When melilite-type Gd₂Be₂GeO₇ is calculated with r2SCAN (remark: the magnetic order is undecided), the net magnetic moment is 0.00 μB/atom.

When inverse perovskite Ca₃TlN is calculated with r2SCAN, the net magnetic moment is 0.00 μB/atom.

We ran r2SCAN+U on 4H-SrMnO₃ (P6₃/mmc) and found that its net magnetic moment is 0.00 μB/atom.

We ran r2SCAN on CaB2C6 (Fmm2) and found that its net magnetic moment is 0.00 μB/atom.

We ran r2SCAN on wurtzite CdTe (P63mc) and found that its net magnetic moment is 0.00 μB/atom.

When Ta5Mo6Fe (Immm) is calculated with r2SCAN, the net magnetic moment is 0.14 μB/atom.

We ran HSE06 on Y2VO5 (Pnma) and found that its net magnetic moment is 0.00 μB/atom.

When rhombohedral In₃VO₆ (R3̄) is calculated with HSE06, the net magnetic moment is 0.00 μB/atom.

Experimentally, Fe2MnAl (L21) has a saturation moment per atom of 0.395 μB (spontaneous magnetisation at 4.2 or 5 K). We ran r2SCAN on tetragonal Fe₂MnAl (I4/mmm) and found that its net magnetic moment is 0.00 μB/atom.

When orthorhombic Li₈Bi₂Te (Immm) is calculated with r2SCAN, the net magnetic moment is 0.00 μB/atom.

We ran r2SCAN on hexagonal Li₂Pt (P6/mmm) and found that its net magnetic moment is 0.00 μB/atom.

When C6O3N6 (P21) is calculated with r2SCAN+D4, the net magnetic moment is 0.00 μB/atom.